Crystal & Case & Method & Remark & Mean polar off-centring of tin along the a axis [angstrom] & Mean Sn polar displacement ⟨u$_{b}$⟩ [angstrom] & Mean polar off-centring of tin along the c axis [angstrom] & Ionic polarization calculated from formal charges [μC/cm2] \\
\hline
Ca$_{5}$Sn$_{4}$O$_{13}$ member of the Ruddlesden-Popper homologous series & fully relaxed, space group Cmc2_1, axes of the ideal Ruddlesden-Popper cell with a ≤ b & r²SCAN+rVV10 & not checked against measurements & 0.012 & 0.012 & 0.000 & 6.4 \\